RbAg3Te2(1 1 0) surface (space group C2/m, #12), 8.7 Å film
functional: r²SCAN
surface energy: 0.27 J/m²

Sc4RhAu2Ag(10-10) surface (space group R-3m, #166), 4.1 Å film
functional: PBEsol
surface energy: 1.45 J/m²

La2AgCu(1 1 0) surface (space group Pmc21, #26), 11.0 Å film
functional: PBEsol
surface energy: 1.13 J/m²

Mg7In2(11-20) surface (space group P-31m, #162), 11.0 Å film
functional: PBEsol
surface energy: 0.72 J/m²

AgCuIn2Bi2(1 1 0) surface (space group F222, #22), 7.2 Å film
functional: PET-MAD-S 1.6 (machine-learned potential)
surface energy: 0.42 J/m²

RhPd4(10-11) surface (space group R-3m, #166), 4.7 Å film
functional: PET-OMat-S (machine-learned potential)
surface energy: 1.58 J/m²

InGa3P3As(11-20) surface (space group R3m, #160), 4.0 Å film
functional: HISS
remark: doubtful: it includes the strain energy of another functional's geometry
surface energy: 0.59 J/m²

MgSe2(0 0 1) surface (space group C2/m, #12), 9.7 Å film
functional: HSE06
remark: doubtful: it includes the strain energy of another functional's geometry
surface energy: 0.48 J/m²

Hg2Zn3Se2Te3(11-20) surface (space group R3m, #160), 6.5 Å film
functional: r²SCAN
surface energy: 0.28 J/m²

Sc4Ni5Zn (space group P4/mmm), (110) surface, 6.6 Å film
functional: PET-OMat-S (machine-learned potential)
surface energy: 1.26 J/m²

TiNi4 (space group I4/m), (110) surface, 15.9 Å film
functional: r²SCAN
surface energy: 2.66 J/m²

Ga3Bi(10-10) surface (space group P63/mmc, #194), 5.7 Å film
functional: r²SCAN
remark: doubtful: it includes the strain energy of another functional's geometry
surface energy: 0.27 J/m²

Nb4RhPt3(1 1 0) surface (space group P4/mmm, #123), 3.9 Å film
functional: r²SCAN+SOC
remark: doubtful: it includes the strain energy of another functional's geometry
surface energy: 2.45 J/m²

V3Mo(0 0 1) surface (space group Cmcm, #63), 4.3 Å film
functional: vdW-DF3-opt2
remark: doubtful: it includes the strain energy of another functional's geometry
surface energy: 2.87 J/m²

Co2PtNi3(0001) surface (space group R-3m, #166), 18.5 Å film
functional: EAM (force field)
surface energy: 2.32 J/m²

V2MoSi (space group Ama2), (110) surface, 7.7 Å film
functional: PBEsol
surface energy: 2.99 J/m²

In2PAs(1 0 0) surface (space group Pmn21, #31), 10.6 Å film
functional: r²SCAN+SOC
remark: doubtful: it includes the strain energy of another functional's geometry
surface energy: 0.67 J/m²

V6Mo(1 0 0) surface (space group C2/m, #12), 17.8 Å film
functional: LDA
remark: doubtful: it includes the strain energy of another functional's geometry
surface energy: 3.17 J/m²

NbPd2 (space group I4/mmm), (100) surface, 6.7 Å film
functional: r²SCAN+D3(BJ)
surface energy: 2.98 J/m²

Ti4CoBi2(1 0 1) surface (space group I4/mcm, #140), 4.4 Å film
functional: r²SCAN
remark: doubtful: it includes the strain energy of another functional's geometry
surface energy: 1.42 J/m²

Cs6AlSb3 (space group P21/m), (010) surface, 6.4 Å film
functional: HSE06
surface energy: 0.18 J/m²

LaRuNAs(1 0 0) surface (space group P4/nmm, #129), 8.1 Å film
functional: r²SCAN
surface energy: 1.33 J/m²

YPd2Sn(10-10) surface (space group P63/mmc, #194), 3.9 Å film
functional: r²SCAN+SOC
surface energy: 1.58 J/m²

Sc2TiRu3Si3 (space group Amm2), (010) surface, 5.8 Å film
functional: vdW-DF3-opt2
remark: doubtful: it includes the strain energy of another functional's geometry
surface energy: 2.44 J/m²

In3Al2P3Sb2 (space group Cm), (010) surface, 8.4 Å film
functional: r²SCAN+rVV10+SOC
remark: doubtful: it includes the strain energy of another functional's geometry
surface energy: 0.72 J/m²

Sn5Te6(1 1 0) surface (space group C2/m, #12), 18.6 Å film
functional: HSE06
remark: doubtful: it includes the strain energy of another functional's geometry
surface energy: 0.16 J/m²

Cs2TiBr5I(1 0 0) surface (space group I4mm, #107), 7.7 Å film
functional: LDA
remark: doubtful: it includes the strain energy of another functional's geometry
surface energy: 0.13 J/m²

Hf2S (space group P63/mmc), (11-20) surface, 10.0 Å film
functional: BEEF-vdW
remark: doubtful: it includes the strain energy of another functional's geometry
surface energy: 1.92 J/m²

HfTa2C2(0 1 0) surface (space group Immm, #71), 6.5 Å film
functional: PBEsol
surface energy: 2.46 J/m²

In5N2PAs2(11-20) surface (space group R3m, #160), 5.9 Å film
functional: r²SCAN
surface energy: 0.58 J/m²

Pt3Si (space group C2/m), (110) surface, 9.1 Å film
functional: r²SCAN
surface energy: 1.53 J/m²

ZnIn2SnSb4(1 0 0) surface (space group I-42m, #121), 16.0 Å film
functional: PBEsol
surface energy: 0.68 J/m²